orthorhombic CaNi₂Si (Cmcm, orthorhombic) by r2SCAN => main component Vzz of the EFG tensor at Ca -2.96 ×10²¹ V/m², asymmetry parameter of the electric field gradient at Ca 0.93, modulus of the calcium nuclear quadrupole coupling e²Qq/h 2.92 MHz, highest pure quadrupole resonance frequency of calcium 0.568 MHz, main component Vzz of the EFG tensor at Ni 3.88 ×10²¹ V/m², asymmetry parameter of the electric field gradient at Ni 0.62
tetragonal Sr₅Mg₄Al (P4/mmm, tetragonal) by r2SCAN => main component Vzz of the EFG tensor at Al -0.73 ×10²¹ V/m², asymmetry parameter of the electric field gradient at Al 0.00, modulus of the aluminum nuclear quadrupole coupling e²Qq/h 2.59 MHz, highest pure quadrupole resonance frequency of aluminum 0.776 MHz
orthorhombic Sr₃Ag₂Al₉ (Immm, orthorhombic) by r2SCAN => main component Vzz of the EFG tensor at Ag -2.56 ×10²¹ V/m², asymmetry parameter of the electric field gradient at Ag 0.88
orthorhombic CrRh (Pmma, orthorhombic) by r2SCAN => main component Vzz of the EFG tensor at Cr 1.62 ×10²¹ V/m², asymmetry parameter of the electric field gradient at Cr 0.18, modulus of the chromium nuclear quadrupole coupling e²Qq/h 5.88 MHz, highest pure quadrupole resonance frequency of chromium 2.96 MHz, main component Vzz of the EFG tensor at Rh -3.07 ×10²¹ V/m², asymmetry parameter of the electric field gradient at Rh 0.33
monoclinic BaAgAsS₃ (C2/m, monoclinic) by r2SCAN+rVV10 => main component Vzz of the EFG tensor at As -19.4 ×10²¹ V/m², asymmetry parameter of the electric field gradient at As 0.14, modulus of the arsenic nuclear quadrupole coupling e²Qq/h 146 MHz, highest pure quadrupole resonance frequency of arsenic 73.3 MHz
monoclinic Zr₃NiBi (P2₁/m, monoclinic) by r2SCAN => main component Vzz of the EFG tensor at Ni 8.93 ×10²¹ V/m², asymmetry parameter of the electric field gradient at Ni 0.20, modulus of the nickel nuclear quadrupole coupling e²Qq/h 35.0 MHz, highest pure quadrupole resonance frequency of nickel 17.6 MHz, main component Vzz of the EFG tensor at Bi 8.57 ×10²¹ V/m², asymmetry parameter of the electric field gradient at Bi 0.24
tetragonal Y₂Ni₄SnGe₃ (P-4m2, tetragonal) by r2SCAN => main component Vzz of the EFG tensor at Y 2.99 ×10²¹ V/m², asymmetry parameter of the electric field gradient at Y 0.28, main component Vzz of the EFG tensor at Sn -15.0 ×10²¹ V/m², asymmetry parameter of the electric field gradient at Sn 0.00
hexagonal Zr₃CoNiPtAl₃ (P-6, hexagonal) by r2SCAN => main component Vzz of the EFG tensor at Al 0.92 ×10²¹ V/m², asymmetry parameter of the electric field gradient at Al 0.43, modulus of the aluminum nuclear quadrupole coupling e²Qq/h 3.26 MHz, highest pure quadrupole resonance frequency of aluminum 0.944 MHz
hexagonal LiI (P6₃/mmc, hexagonal) by r2SCAN+rVV10 => main component Vzz of the EFG tensor at Li 0.00 ×10²¹ V/m², main component Vzz of the EFG tensor at I 0.29 ×10²¹ V/m², asymmetry parameter of the electric field gradient at I 0.00, modulus of the iodine nuclear quadrupole coupling e²Qq/h 4.75 MHz, highest pure quadrupole resonance frequency of iodine 1.43 MHz
tetragonal Ca₂Pd₄GaSb₃ (P-4m2, tetragonal) by r2SCAN => main component Vzz of the EFG tensor at Ca 0.78 ×10²¹ V/m², asymmetry parameter of the electric field gradient at Ca 0.76, modulus of the calcium nuclear quadrupole coupling e²Qq/h 0.770 MHz, highest pure quadrupole resonance frequency of calcium 0.155 MHz, main component Vzz of the EFG tensor at Ga -4.53 ×10²¹ V/m², asymmetry parameter of the electric field gradient at Ga 0.00
orthorhombic BaPdBi₃ (Pmn2₁, orthorhombic) by r2SCAN+rVV10 => main component Vzz of the EFG tensor at Ba 4.95 ×10²¹ V/m², asymmetry parameter of the electric field gradient at Ba 0.83, modulus of the barium nuclear quadrupole coupling e²Qq/h 28.3 MHz, highest pure quadrupole resonance frequency of barium 15.7 MHz, main component Vzz of the EFG tensor at Pd -2.22 ×10²¹ V/m², asymmetry parameter of the electric field gradient at Pd 0.13
monoclinic Ca₃Ni₄Al₂ (C2/m, monoclinic) by r2SCAN => main component Vzz of the EFG tensor at Al 3.67 ×10²¹ V/m², asymmetry parameter of the electric field gradient at Al 0.29, modulus of the aluminum nuclear quadrupole coupling e²Qq/h 13.0 MHz, highest pure quadrupole resonance frequency of aluminum 3.84 MHz
orthorhombic SrIrIn₄ (Pmma, orthorhombic) by r2SCAN => main component Vzz of the EFG tensor at Sr -4.99 ×10²¹ V/m², asymmetry parameter of the electric field gradient at Sr 0.73, modulus of the strontium nuclear quadrupole coupling e²Qq/h 36.8 MHz, highest pure quadrupole resonance frequency of strontium 5.85 MHz
monoclinic Na₄MgH₆ (Cc, monoclinic) by r2SCAN => main component Vzz of the EFG tensor at Mg -1.47 ×10²¹ V/m², asymmetry parameter of the electric field gradient at Mg 0.11, modulus of the magnesium nuclear quadrupole coupling e²Qq/h 7.09 MHz, highest pure quadrupole resonance frequency of magnesium 2.12 MHz
orthorhombic Ta₄Mn₃Co (Pmmm, orthorhombic) by r2SCAN => main component Vzz of the EFG tensor at Co 0.57 ×10²¹ V/m², asymmetry parameter of the electric field gradient at Co 0.43, modulus of the cobalt nuclear quadrupole coupling e²Qq/h 5.84 MHz, highest pure quadrupole resonance frequency of cobalt 1.23 MHz
orthorhombic CaLaCuTe₃ (Cmcm, orthorhombic) by r2SCAN+rVV10 => main component Vzz of the EFG tensor at Ca -1.45 ×10²¹ V/m², asymmetry parameter of the electric field gradient at Ca 0.06, modulus of the calcium nuclear quadrupole coupling e²Qq/h 1.43 MHz, highest pure quadrupole resonance frequency of calcium 0.306 MHz, main component Vzz of the EFG tensor at La 1.30 ×10²¹ V/m², asymmetry parameter of the electric field gradient at La 0.80
orthorhombic Li₃Ni₂F₇ (Cmc2₁, orthorhombic) by r2SCAN+U => main component Vzz of the EFG tensor at Ni -0.93 ×10²¹ V/m², asymmetry parameter of the electric field gradient at Ni 0.60, modulus of the nickel nuclear quadrupole coupling e²Qq/h 3.63 MHz, highest pure quadrupole resonance frequency of nickel 1.92 MHz
monoclinic La₃Mg₂RuO₉ (P2₁/c, monoclinic) by r2SCAN => main component Vzz of the EFG tensor at Ru 0.45 ×10²¹ V/m², asymmetry parameter of the electric field gradient at Ru 0.72, modulus of the ruthenium nuclear quadrupole coupling e²Qq/h 5.06 MHz, highest pure quadrupole resonance frequency of ruthenium 1.40 MHz
orthorhombic KHg₂GaBr₄ (Fddd, orthorhombic) by r2SCAN+rVV10 => main component Vzz of the EFG tensor at K -2.20 ×10²¹ V/m², asymmetry parameter of the electric field gradient at K 0.11, modulus of the potassium nuclear quadrupole coupling e²Qq/h 3.20 MHz, highest pure quadrupole resonance frequency of potassium 1.60 MHz, main component Vzz of the EFG tensor at Ga 0.85 ×10²¹ V/m², asymmetry parameter of the electric field gradient at Ga 0.83
LaWO4Cl (Pnma) by r2SCAN => main component Vzz of the EFG tensor at La -16.3 ×10²¹ V/m², asymmetry parameter of the electric field gradient at La 0.83, modulus of the lanthanum nuclear quadrupole coupling e²Qq/h 81.2 MHz, highest pure quadrupole resonance frequency of lanthanum 16.1 MHz, main component Vzz of the EFG tensor at W 15.2 ×10²¹ V/m², asymmetry parameter of the electric field gradient at W 0.50
monoclinic NaAgFeCl₅ (C2/c, monoclinic) by r2SCAN+U+rVV10 => main component Vzz of the EFG tensor at Fe 1.52 ×10²¹ V/m², asymmetry parameter of the electric field gradient at Fe 0.70
monoclinic CdPSe₂S (C2/m, monoclinic) by r2SCAN+rVV10 => main component Vzz of the EFG tensor at Cd -2.30 ×10²¹ V/m², asymmetry parameter of the electric field gradient at Cd 0.05, main component Vzz of the EFG tensor at P -0.34 ×10²¹ V/m², asymmetry parameter of the electric field gradient at P 0.44, main component Vzz of the EFG tensor at Se 43.2 ×10²¹ V/m², asymmetry parameter of the electric field gradient at Se 0.17
hexagonal YPdPt₄ (P-6m2, hexagonal) by r2SCAN => main component Vzz of the EFG tensor at Y 9.13 ×10²¹ V/m², asymmetry parameter of the electric field gradient at Y 0.00, main component Vzz of the EFG tensor at Pd -5.34 ×10²¹ V/m², asymmetry parameter of the electric field gradient at Pd 0.00, modulus of the palladium nuclear quadrupole coupling e²Qq/h 85.1 MHz, highest pure quadrupole resonance frequency of palladium 25.5 MHz
tetragonal Fe₂Co₅AlB₂ (P4/mbm, tetragonal) by r2SCAN => main component Vzz of the EFG tensor at B -0.41 ×10²¹ V/m², asymmetry parameter of the electric field gradient at B 0.61, modulus of the boron nuclear quadrupole coupling e²Qq/h 0.398 MHz, highest pure quadrupole resonance frequency of boron 0.211 MHz